First-principles data

| Formula | Space group | System | Method | Maximum PM-phase persistent d-shell moment [μ_B] | Largest instantaneous d-shell moment m$_{inst}$ [μ_B] |
|---|---|---|---|---|---|
| SrCo$_2$Ga$_2$ | I4/mmm | V$_{\mathrm{Ga}}$ (q = 0), calculated in a cell of 25 atoms | PBEsol+DMFT | 0.545 | 1.502 |